Calculated properties

| compound | space group | case | theory | remark | result |
|---|---|---|---|---|---|
| acetylacetone (enol) adsorbed on bare amorphous HfO2 | - | adsorbed as the whole molecule, 0.84 per square nanometre | HSE06-D3//r2SCAN+rVV10 | not checked against measurements; one small patch, and a learned potential made the glass; at best metastable, as a reacted form is lower in r2SCAN+rVV10 | adsorption energy E_ads (negative = exothermic) -2.49 eV |
| ferroelectric lithium tantalate | R3c | Nb_Li, growth conditions chosen to minimise the dopant's formation energy, chemical potentials of -0.27 eV (Nb) and -1.76 eV (Li) referenced to the elements | r2SCAN with HSE06 band edges | not checked against measurements | formation energy at the VBM for charge state +3 -11.01 eV; formation energy at the VBM for charge state +2 -6.80 eV; formation energy at the VBM for charge state +1 -2.49 eV; formation energy at the VBM for charge state 0 1.97 eV; formation energy at the VBM for charge state -1 6.68 eV; formation energy at the VBM for charge state -2 11.40 eV |
| non-crystalline In–Ga–Zn oxide with [In]:[Ga]:[Zn] = 3:1:2 | - | O atom (bonded to 2 In and 1 Ga; 1.97 Å from the defect) at interstitial H (charge +1; as a hydroxyl; nearest metals In at 2.4 Å, In at 2.4 Å, Ga at 2.4 Å, Zn at 2.6 Å and Zn at 3.2 Å) | r²SCAN | such values missed their lab check; a learned potential made the glass | oxygen-17 quadrupolar coupling C_Q 4.50 MHz; EFG asymmetry parameter η 0.87 |
| zinc-blende cadmium telluride | - | As_Te, μ_tot(q = 0) = 1 μB, μ_tot(q = -1) = 0 μB | HSE | one charge is never the lowest (negative U); such values missed their lab check | ħω_eff, charge state q = 0, along the 0/-1 configuration coordinate 6 meV; reorganization energy in charge state -1, from the optimized geometry of charge state 0 0.20 eV; S_HR in charge state -1, from the geometry of charge state 0 16; ħω_eff, charge state q = -1, along the 0/-1 configuration coordinate 11 meV; 0 K emission peak width (FWHM) for capture of a CBM electron by the 0 charge state 0.14 eV |
| alpha-quartz SiO2 | P3221 | Zr on Si's site next to interstitial Cu, charge +2, spin 1/2, about C1 symmetry, nucleus: O with 2 Si at 1.64 to 1.66 Å and 1 Cu at 2.28 Å, 2.28 Å from the atom with the most spin | DD-PBE0 on HSE06 geometries | - | a_iso(¹⁷O) -14.6 MHz; axial component of the ¹⁷O hyperfine tensor, (A∥ − A_iso)/2 -3.95 MHz; nuclear quadrupole coupling constant of ¹⁷O -4.82 MHz; net unpaired spin inside the atomic Voronoi polyhedron 0.017 electrons |
| non-crystalline In–Ga–Zn oxide with [In]:[Ga]:[Zn] = 1:3:6 | - | Zn atom (neighbours O at 1.95, 1.97, 2.00 and 2.12 Å; nearest metal Zn at 2.82 Å; 4.72 Å from the defect) at an O vacancy holding one H (charge 0; as H on metal; the missing O was bonded to 1 In, 2 Ga and 1 Zn; nearest metals Zn at 1.7 Å, Ga at 1.9 Å, Ga at 2.3 Å, In at 2.7 Å and Ga at 3.2 Å) | HSE06 on r2SCAN geometries | not checked against measurements; a learned potential made the glass; it may ionize in a larger cell; the isotropic part lacks core polarization; this form is never the stable one in HSE06 | ⁶⁷Zn isotropic hyperfine parameter A_iso 41.6 MHz; ⁶⁷Zn hyperfine coupling A_xx (smallest-magnitude principal value) 36.0 MHz; principal ⁶⁷Zn hyperfine coupling constant of intermediate magnitude 38.1 MHz; ⁶⁷Zn HFC tensor principal value of greatest magnitude 50.6 MHz |
| 4H-SiC | P63mc | C on Si's site next to N on C's site, 4H polytype, charge 0, Cs symmetry, local vibrational mode: the 2nd highest of 3, mostly of atoms other than the defect's C and N, in a phonon gap | r²SCAN | its lab check passed, but had no case like this | harmonic frequency ω 713 cm-1; wavenumber ν̃ in the harmonic approximation (C-13 replacing one C-12 atom 1.57 Å away from the defect's C) 702 cm-1 |
| w-aluminum nitride | - | Re_Al, N↑ − N↓ equivalent to 1 μB at q = -1 and 0 μB at q = -2, higher-lying local minimum at q = -1 | HISS | a lower electronic state was found; such values missed their lab check | emission bandwidth at 0 K for hole capture by a center of charge -2 0.48 eV |
| mixed OH/H termination of Si0.5Ge0.5(100), with OH on the dimer Si and H on the dimer Ge, on alternate sides of the row | - | etch step (*Ge)(*GeH)(*Si)Si(OH) + HF(g) + HF(g) → (*Ge)(*GeH)(*Si)SiF + HF(g) + H2O(g) (HF replacing OH, with a second HF as the proton's relay), bonded neighbors of one Si in the initial state: O (1.66 Å), Si (2.37 Å), Ge (2.39 Å), Ge (2.46 Å), lateral cell area 1.22 nm² | transition-state theory on HSE06-D3(BJ)//r2SCAN+rVV10 | r2SCAN+rVV10 missed its lab check on barriers; one random arrangement of the alloy | log10 of the rate coefficient in s⁻¹ for crossing the activation barrier from the adsorbed state, 25 °C -1.5; log10 of the rate coefficient in s⁻¹ for crossing the activation barrier from the adsorbed state, 250 °C 4.1; log10 of the rate coefficient in s⁻¹ for crossing the activation barrier from the adsorbed state, 600 °C 7.0 |
| amorphous gallium zinc oxide with an atomic Ga:Zn ratio of 1:5 | - | Zn atom (bonded to 4 O at 1.94 to 2.03 Å), defect-free, melt-quenched sample 4 | r2SCAN with semicore states | such values missed their lab check; a learned potential made the glass | nuclear quadrupole coupling constant C_Q of ⁶⁷Zn 19.6 MHz |
| adsorbed SiH3N(CH3)2 on Si-terminated Mo3Si(110) carrying 7.4 pre-adsorbed Br per nm² | - | slab cell with a surface area of 1.35 nm² | optB88-vdW//rev-vdW-DF2 | a rough estimate, and no saddle; the path's top lies elsewhere | E_barrier for adlayer penetration, from the gas phase 0.74 eV |
| HZO | Cmmm | Li_i | r2SCAN with HSE06 band edges + a polaron self-interaction correction | the carriers may be the host's own; a lower state may be missing; the host's gap may be too narrow; the carriers probably lie mostly on the host's atoms | (+1/0) charge transition level above the VBM 4.76 eV; (+1/0) charge transition level below the CBM 0.54 eV |
| gas-phase formation of Ru(SiHCl2)Cl3 and HCl from RuCl4 and SiH2Cl2 by silylation | - | - | ωB97X-D3(BJ) | a ground state's spin is unsure | entropy of activation at 298 K with respect to the free reactants (singlet channel, 1 bar standard state) -167.4 J/(mol K); ZPE(TS) − ΣZPE(isolated reactants) for the singlet path -1.6 kJ mol⁻¹ |
| (0001)-oriented wurtzite Ga0.67Sc0.33N between shorted (111)-oriented silver electrodes | - | monodomain ferroelectric 8 cation layers thick, fcc Ag strained to be commensurate with it, less abundant cation ordered into zigzag chains, sharp interfaces | r2SCAN+rVV10 | not checked against measurements | out-of-plane polarization P_z of the film's central structure, evaluated at zero field with the nonpolar layered hexagonal phase as the reference 111.4 μC/cm²; electric flux density D at mid-thickness of the film 108.9 μC/cm²; out-of-plane lattice strain in the center of the film relative to bulk under the same in-plane strain -0.2 %; mean cation–anion relative polar displacement along the plane normal in the bulk 0.58 angstrom |
| interstitial hydrogen in amorphous indium silicon zinc oxide (In:Si:Zn = 3:1:2) | - | realization no. 4 of the 145-atom cell | HSE06 (relaxed in HSE06) | a learned potential made the glass; not checked against measurements; the RPA puts such levels lower in energy | (+1/-1) CTL below the CBM (minimum-energy site for each charge, hydridic H only at -1) -0.66 eV; thermodynamic (+1/-1) level measured downwards from the conduction band minimum, with the site optimized separately for each charge state -0.45 eV |
| amorphous InGaZnO4 cooled from the melt at 270 K/ps | - | O atom (neighbours Ga at 1.78 Å (which has 4 O), Zn at 1.89 Å (4 O), Zn at 1.96 Å (6 O); 3.32 Å from the defect) at an O vacancy (charge +2; the missing O was bonded to 1 Ga and 2 Zn; nearest metals Ga at 2.0 Å, Ga at 3.0 Å, Zn at 3.0 Å, Zn at 3.0 Å and Ga at 3.1 Å), smeared by 1 eV, energy axis anchored to the peak position measured for ZnO | r2SCAN with a full core hole | such values missed their lab check; a learned potential made the glass; includes a lasting rearrangement of the glass | oxygen K-edge XAS onset (0.25 Mb cross-section threshold) 531.92 eV; O K-edge XAS centroid (528–548 eV) 538.58 eV; energy of the 1st of 3 peaks in the oxygen K-edge X-ray absorption spectrum 533.7 eV; E_peak (O K-edge XAS, 2nd of 3 peaks) 536.7 eV; O K-edge photoabsorption peak location (no. 3 of 3) 545.9 eV |
| polar orthorhombic (Pca21) ZrO2 with Ge on 6.25% of the cation sites and Ce on 6.25% of the cation sites | - | stress-free, one quasi-random Zr28Ge2Ce2O64 cell | r2SCAN+rVV10 | linear only in small fields | tr(ε^S)/3 (static, relative) 32.6; ε_11^S (static, a = long axis) 22.2; low-frequency dielectric constant along [010], clamped cell 32.2; static dielectric tensor component ε_33 at fixed strain, with 3 along the polar axis c 43.6 |
| bare (101) surface of anatase TiO2 | - | ordered monolayer of the phosphonic acid C7H9O3P (R-PO(OH)2 → RPO3H* + H*, R = benzyl, H* on a surface anion), Γ = 3.45 molecules nm⁻², 2/cell | r2SCAN+rVV10 on rev-vdW-DF2 geometries | this kind of calculation missed its lab check; such changes were mostly too negative | Φ_coated − Φ_uncoated (step in E_vac at zero band bending) -1.04 eV |
| Si-for-Hf substitution at the (010)-plane 180° ferroelectric domain wall in o-phase (Pca2_1) Hf0.5Zr0.5O2 | - | same tetragonal pattern either side, aligned polar layers, cations layer-ordered with planes alternating along c, biaxial strain of -1% across the polar axis, charge state 0, defect position (0, 0, 0) relative to the non-polar parent cell, one defect per 53 Å² of wall, wall stepping with oxygen held in its cation tetrahedron | HSE06 on r2SCAN+rVV10 geometries | not checked against measurements; the wall slides freely from some places; an upper bound | overall migration barrier of the domain wall past the defect in the easier direction 0.993 eV; highest overall energy barrier for domain-wall motion past the defect in the harder direction 0.993 eV |
| the reaction SiH2I2* → SiH2I* + I* on Si-terminated MnP-type RhSi(011) (axes b < a < c) precovered with 8.8 Cl per nm² | - | 1.58 nm² cell | rev-vdW-DF2 | this method missed its lab check on clean surfaces' barriers; a lower path may have been missed | E_a from the adsorbed reactant 0.91 eV; reverse activation barrier from the separately adsorbed products 1.86 eV |
| an N vacancy with added Cl near the interface of SiO2 on Si3N4 | - | 1.1 Å into the amorphous SiO2 from interface 1 | TASK | one site in one model; the same calculation in HSE06 missed its lab check | thermodynamic charge-state transition energy (+2/0) measured from the valence band top of amorphous Si3N4 1.69 eV |
| monoclinic zirconia | P21/c | Nb_Zr–Ga_Zr, charge +1, spin 1/2, about C1 symmetry, nucleus: Ga with 6 O at 1.91 to 2.15 Å, part of the defect, 2.15 Å from the atom with the most spin | DD-PBE0 on HSE06 geometries | a lower, rearranged state exists; the isotropic part lacks core polarization | ⁶⁹Ga isotropic hyperfine coupling -43.5 MHz; ⁶⁹Ga anisotropic hyperfine parameter b (A∥ = a + 2b) -0.72 MHz |
| single-layer MoS2 loaded with 5.7 nm⁻² of added O | - | recoil ejection of SO2 from the surface, SO2 kicked collectively along the outward normal, 2 S–O + 1 S–Mo bonds to the surface, S depth 1.18 Å below the top atom, cell area 1.40 nm², 0 K | PBEsol on r2SCAN geometries | not checked against measurements | energy to remove a neutral SO2 fragment to infinity without any relaxation 5.39 eV |
| bixbyite In2O3 | Ia-3 | N on O's site next to a vacancy of In, charge 0, spin 1, on the In site with 6 O at a mean 2.19 Å, about C1 symmetry, nucleus: In with 6 O at 2.12 to 2.22 Å, 4.91 Å from the atom with the most spin | HSE | the isotropic part lacks core polarization | ¹¹⁵In isotropic hyperfine constant 4.85 MHz; ¹¹⁵In dipolar hyperfine coupling T (A∥ = A_iso + 2T) 0.54 MHz |